Calculations on a substrate-free HfO2 film 8 cation layers thick, cut parallel to the (011) plane of the monoclinic P21/c crystal (bare slab subjected to a biaxial strain of +1.5%) with LDA on r2SCAN+rVV10 geometries (remark: not checked against measurements) yield an E_surf (mean of both faces, relative to the equally strained crystal) of 1.8 J m⁻², an energy relative to the unstrained bulk monoclinic (P21/c) phase of 557.3 meV per cation, an energy of the bulk counterpart under the same strain above the strain-free bulk P21/c phase of 30.6 meV per cation and a size of the vacuum-level shift from one face to the other of 0.00 eV.
Calculations on the recoil ejection of Cu from the surface of bare (100) face of Cu (5.133 eV of kinetic energy imparted along the outward normal to the outermost Cu, bound to the surface by 8 Cu–Cu bonds, 1.01 nm² supercell at 0 K, one MD run) with r2SCAN molecular dynamics (remark: may be off, as the trajectory didn't conserve energy well) yield a restoring force F acting on the recoiling Cu atom at 14.52 fs of 1.14 eV/Å, a restoring force F acting on the recoiling Cu atom at 26.84 fs of 1.68 eV/Å, a restoring force F acting on the recoiling Cu atom at 43.21 fs of 1.52 eV/Å, a restoring force F acting on the recoiling Cu atom at 61.96 fs of 1.57 eV/Å, a restoring force F acting on the recoiling Cu atom at 80.26 fs of 1.16 eV/Å and a restoring force F acting on the recoiling Cu atom at 106.56 fs of 1.09 eV/Å.
Calculations on the reaction Ta-N + H2O → Ta-OH + H-N of one molecule with one Ta-N bond in vitreous Ta3N5 (one typical reaction site, bond length 2.09 Å, first shell of the attacked Ta: 5 N, of the leaving N: 4 Ta at 97°, 99° and 148° to the bond) with r2SCAN+rVV10 (remark: a learned potential made the glass; other bonds change too) yield a zero-point correction ΔE_ZPE for the intact molecule adjacent to the bond before reaction (vs. isolated molecule and pristine glass) of 0.11 eV.
With harmonic transition-state theory on r2SCAN+rVV10//rev-vdW-DF2, we obtain for the loss of Cl from Al(N(CH3)2)2Cl* to form Al(N(CH3)2)2* + Cl* on the CoAl(110) facet with a mixed aluminum–cobalt top layer (remark: the same calculation in rev-vdW-DF2 missed its lab check on barriers; the barrier may be far too high, as the path may not begin at the reactant's lowest pose; the slab's lower magnetic state isn't used) a log10(k1/s⁻¹), forward step, T = 200 °C of 11.7, a log10(k1/s⁻¹), forward step, T = 300 °C of 12.1, a log10(k1/s⁻¹), forward step, T = 400 °C of 12.4, a log10 of the reverse rate constant in s⁻¹ at 300 °C, per site at unit coverages of 10.5 and a reactive sticking coefficient at 300 °C (log10) of 0.0.
With transition-state theory on rev-vdW-DF2//r2SCAN+rVV10, we obtain for HfCl4 adsorbed on a full inhibitor layer of 3-hexyne (bound by hexyne → C6H9* + ½ H2; 3.0 per nm²), less one molecule per cell, on bare Pt(111) slab (A = 1.67 nm² per cell) (remark: not checked against measurements; with estimated vibrations) an Arrhenius Ea for molecular desorption at 250 °C of 1.03 eV, a log10 of the molecular desorption rate constant in s⁻¹ at 150 °C of 4.9, a log10 of the molecular desorption rate constant in s⁻¹ at 250 °C of 7.3 and a log10 of the molecular desorption rate constant in s⁻¹ at 350 °C of 8.9.
With r2SCAN+rVV10, we obtain for the band of the bend of CH bonded to two C and Ru (mixed with the C-C stretch of CH bonded to two C and Ru; the 2nd highest in wavenumber of 7 such; one mode per cell) at the reacting site after the step aniline → NHPh* + H* (aniline dissociates at a bond to H) on Ru(0001) (clean) (in-plane cell area of 1.0 nm²) (remark: such values missed their lab check in r2SCAN+rVV10; the product may have lower forms) a vibrational frequency in the harmonic approximation of 1379 cm-1 and a harmonic band position after H → D exchange of 1228 cm-1.
Calculations on cerium-doped o-HfO2 (Pbcn), dopant content 3.12% of cation sites (0 GPa, Hf31CeO64 quasirandom supercell, single configuration) with GGA-PBEsol yield a min(apc, bpc, cpc) of 4.925 Å, a pseudocubic lattice parameter bpc, with apc ≤ bpc ≤ cpc of 5.208 Å and a largest of the three pseudocubic cell lengths of 5.711 Å.
Calculations on the gas-phase dissociation SiH3CH2SiH2Me → SiH3CH2SiHCH3 + H (parent molecule: 1,3-disilabutane) with PBE0-D3(BJ)//ωB97X-D3(BJ) (remark: not checked against measurements) yield a BDE at 0 K of 3.72 eV.
Calculations on ligand exchange between NbCl5 and SiH3N(CH3)2 to give Nb(N(CH3)2)Cl4 and SiH3Cl in the gas phase with PW6B95-D3(BJ)//ωB97X-D3(BJ) (remark: not checked against measurements) yield a heat of reaction ΔH at 298 K of -45.2 kJ mol⁻¹.
With PBE0-D3(BJ)//ωB97X-D3(BJ), we obtain for dissociative electron ionisation of isolated FeCl(CO)3 (products: FeCl(CO)2, CO⁺, 2 e⁻) (remark: not checked against measurements; a ground state's spin is unsure) a thermodynamic threshold (T = 0 K) of 14.71 eV.
With CCSD(T)//ωB97X-D3(BJ), we obtain for the gas-phase dissociative electron attachment e⁻ + IrMeCl → IrMe⁻ + Cl (remark: not checked against measurements; a ground state's spin is unsure) a thermodynamic threshold (T = 0 K) of 2.06 eV.
With r2SCAN+rVV10//rev-vdW-DF2, we obtain for the reaction Ni(tmeda)Cl2* → NiCl2* + tmeda* on Al/Ni-terminated NiAl(110) (tmeda: tetramethylethylenediamine) (remark: the same calculation in rev-vdW-DF2 missed its lab check; may be bound too weakly, as this method favours another spin; the path may rise further; only an estimate, as no saddle converged) an ETS − EIS, with the adsorbed reactant as initial state of 0.44 eV and a TS energy vs. gas-phase reactant of -1.01 eV.